Compound, Space group, Functional, Result
Ba3Al2Ge2, "C2/m, no. 12", DFT-r2SCAN, average Bader charge of Ba 1.16 e; average Bader charge of Al -0.17 e; average Bader charge of Ge -1.57 e
CoPt5Sb, "P4/mmm, no. 123", DFT-r2SCAN, average Bader charge of Co 0.83 e; average Bader charge of Pt -0.35 e; average Bader charge of Sb 0.94 e
La7Ir5, "C2/m, no. 12", DFT-r2SCAN, average Bader charge of La 1.33 e; average Bader charge of Ir -1.86 e
AgAsSe2, R-3m, DFT-r2SCAN, average Bader charge of Ag 0.40 e; average Bader charge of As 0.62 e; average Bader charge of Se -0.51 e